Calculated properties

r2SCAN predicts that orthorhombic CuScSnS3 in No. 36 has an energy above the convex hull of 31 meV/atom, an atomization energy per atom of 4.47 eV atom⁻¹, a volumetric mass density of 4.39 g/cm³ and a ΔEf with SOC of -1.123 eV atom⁻¹.
r2SCAN+rVV10 predicts that rhombohedral Rb2PbZnCl6 in No. 148 has an effective mass of conduction electrons within the a–b plane of 0.41 m_e and a conduction-band effective mass along c of 0.43 m_e.
r2SCAN+rVV10 predicts that tetragonal CuAuIn2Se4 in No. 121 has a V/N of 25.6 Å^3/atom.
r2SCAN gives CsCl-type YAu a Re εr at 633 nm wavelength of -3.1 and an ε″(633 nm) of 6.0.
r2SCAN+rVV10 gives K3PaSe4 in Cmmm an average Bader volume of K of 21.9 Å^3, an average Bader volume of Pa of 20.7 Å^3 and an average Bader volume of Se of 41.4 Å^3.
r2SCAN predicts that hexagonal YSc11 in No. 191 has a magnetic moment at the Y site of 0.26 μB.
r2SCAN+rVV10 shifted to the HSE06 gap gives triclinic C6H8Br2O2S in No. 2 an index of refraction at 22° to the b-axis for a wavelength of 589 nm of 1.69, an index of refraction at 589 nm for light polarized 41° from the c-axis of 1.75 and a refractive index for 589 nm light polarised at an angle of 25° to the a-axis of 1.94.
r2SCAN predicts that tetragonal Rb2CuBrF6 in No. 139 has a mh (∥ ab) of 4.3 m_e and a hole effective mass along the c axis of 8.2 m_e.
r2SCAN predicts that Sc6SbAs2Se3 in C2/m has a dNN(Sc–As) of 2.68 Å, a dNN(Sc–Se) of 2.71 Å and a dNN(Sc–Sb) of 2.84 Å.
r2SCAN predicts that Pd2NbIn in P4/mmm has a Re εr at 633 nm wavelength of -5.3 and an ε″(633 nm) of 15.
r2SCAN gives tetragonal IrB in No. 129 a color coordinate L* of 81, a color coordinate a* of 1, a CIELAB b* (+ yellow, − blue) of 2 and a chroma C* of 2.
r2SCAN predicts that orthorhombic YPdGe3 in No. 65 has a color coordinate L* of 79, a color coordinate a* of 1, a CIELAB b* (+ yellow, − blue) of -1 and a chroma C* of 2.